DFT results

Task: estimate the DD-PBE0 on HSE06 geometries result for a pair made of Si incorporated on the Al sublattice and a N monovacancy in w-AlN (charge +1, spin 1/2, about Cs symmetry, nucleus: Si with 3 N at 1.79 to 1.80 Å, part of the defect and with the most spin).
Answer: atomic spin population (Voronoi partitioning) 0.343 electrons

Q: What does r²SCAN+rVV10 give for a surface Ti atom (bonded to 3 N, and to 2 Cl of the adsorbate; 1.0 Å above the adsorbate-free surface's top heavy atom) beside reacted Cl2 (split into 2 × Cl (on Ti)) on TiN(111), with a full layer of NH in the places of the next N (coverage 1.08 per nm²) (remark: an idealized termination; other products may be lower)?
A: The minimum Ti–N bond length is 1.89 Å, the largest bonded Ti–N distance is 2.01 Å, the shortest Ti–Cl_ads bond distance is 2.38 Å and the longest Ti–Cl bond length to the adsorbate is 2.39 Å.